First-principles data

Crystal  Symmetry  Method  Remark  Phonon-limited mean free path of electrons at 300 K [nm]  Phonon-limited resistivity at 300 K [μΩ cm]
Mn5Co3  Cmmm  phonons alone in PBEsol, with the spins held in order, at 300 K  relaxed again to a volume 9% smaller than its try's  15.3  16.76
FePd2Pt5  I4/mmm, tetragonal  phonons alone in PBEsol, with the spins held in order, at 300 K  -  10.4  11.72
ScMn2Pd9  P4/mmm, tetragonal  phonons alone in PBEsol, with the spins held in order, at 300 K  -  11.7  17.36
Tl2Mn3Te6  C2/m, monoclinic  phonons alone in PBEsol, with the spins held in order, at 300 K  -  4.29  99.95
Mg2MnPd5  Pbam, orthorhombic  phonons alone in PBEsol, with the spins held in order, at 300 K  -  18.3  10.36
ScMn4Ga4Al4  I4/mmm  phonons alone in PBEsol, with the spins held in order, at 300 K  -  4.6  45.58
PuNi3-type ThFe3  R-3m, rhombohedral  phonons alone in PBEsol, with the spins held in order, at 300 K  relaxed again to a volume 8% smaller than its try's  4.3  72.08
orthorhombic MnCoSi  -  phonons alone in PBEsol, with the spins held in order, at 300 K  -  5.8  55.63